Calculated properties

a-InGaZnO$_{4}$ (cooling rate 270 K/ps), H atom (neighbours Ga at 1.64 Å (which has 3 O), In at 2.22 Å (4 O), In at 2.38 Å (5 O); nearest O at 2.60 and 2.63 Å) at an O vacancy holding two H (charge 0; as two H on metals; the missing O was bonded to 2 In, 1 Ga and 1 Zn; nearest metals Ga at 1.8 Å, In at 2.2 Å, In at 2.3 Å, Zn at 2.3 Å and In at 3.6 Å) / HSE06 on r2SCAN geometries (remark: such values missed their lab check, which had only other elements; a learned potential made the glass) / ²H quadrupolar coupling constant (C_Q) 0.058 MHz / electric-field-gradient (EFG) asymmetry η 0.21